r2SCAN+rVV10 run on monoclinic Cu2GeF8 in C2/m finished: calculated layer band gap = 1.87 eV, calculated layer least direct gap = 1.88 eV
hybrid DFT (HSE06) run on (001)-oriented orthorhombic strontium magnesium fluoride surface in Cmcm, terminated by a half layer of F over SrMgF, from the bulk band edges finished: electron affinity = 0.9 eV
DFT (r2SCAN) run on cubic zinc thioaluminate in Fd-3m, neutral zinc vacancy defect (VZn), Zn-rich finished: unrelaxed formation energy = 4.63 eV, change of net moment = 2 μB
r2SCAN with HSE06 band edges run on tetragonal ordered Cd0.5Zn0.5S in P-4m2, lithium atom occupying a zinc lattice site (LiZn) (remark: further charges may be stable) finished: unpaired electrons (charge 0) = 1, unpaired electrons (charge -1) = 0.00